{"compound": "wurtzite ZnO", "space_group": "P63mc", "system": "interstitial N, charge +2, spin 1/2, about Cs symmetry, nucleus: Zn with 4 O at 1.93 to 2.15 Å, 2.88 Å from the atom with the most spin, mean of 2 alike", "method": "r2SCAN on HSE06 geometries", "remark": "this charge is never the stable one; the isotropic part lacks core polarization", "isotropic hyperfine coupling constant of ⁶⁷Zn [MHz]": 8.94, "Zn-67 anisotropic HFCC A_dip (A∥ = A_iso + 2A_dip) [MHz]": 1.13}
{"compound": "InGaZnO4", "space_group": "P2/m, no. 10", "system": "F at an interstitial site complexed with F at an interstitial site (F_i–F_i), Ga and Zn ordered in rows, charge -1, spin 1/2, about Cs symmetry, nucleus: Zn with 6 O at 2.00 to 2.29 Å, 2.24 Å from the atom with the most spin", "method": "r2SCAN on HSE06 geometries", "remark": "this charge is never the stable one; the isotropic part lacks core polarization", "isotropic hyperfine coupling constant of ⁶⁷Zn [MHz]": -24.9, "Zn-67 anisotropic HFCC A_dip (A∥ = A_iso + 2A_dip) [MHz]": -2.56}